{"compound": "YPt2Ge", "space_group": "Cmcm", "method": "r2SCAN", "G-modulus [GPa]": 60.8, "Young's modulus of elasticity [GPa]": 162, "Poisson's coefficient ν": 0.33, "density [g cm⁻³]": 12.7, "bulk modulus under hydrostatic loading [GPa]": 155, "universal anisotropy": 0.91}